Nb₂Ti₅N₇ (C2/m), ordered C2/m structure with 33% unlike-atom pairs / GGA-PBEsol (remark: doubtful: it includes the strain energy of another functional's geometry) / energy difference ΔE with respect to the C2/m arrangement having 48% dissimilar-atom pairs 1.897 meV per atom
Y3Sc4N7 (C2/m), C2/m order with 43% unlike pairs / PET-OMAD-S (machine-learned potential) / energy difference ΔE with respect to the C2/m arrangement having 48% dissimilar-atom pairs -0.867 meV per atom